Compound  Theory  E − E_start [eV]
Si: silicon with 4 C added, structure e2f77c  Ours   (PBEsol)  1.10